Simulation summary

4H-carborundum, Ti substituting for C, Wyckoff 2b site, 4-fold coordinated by Si, mean neighbour distance 1.88 Å by DFT-HSE06 => shortest Ti–C separation, defect charge +3 2.11 Å, Δr(Ti) from the lattice site, q = +3 1.64 Å, shortest Ti–C separation, defect charge +2 2.12 Å, Δr(Ti) from the lattice site, q = +2 1.56 Å, shortest Ti–C separation, defect charge +1 2.18 Å, Δr(Ti) from the lattice site, q = +1 1.47 Å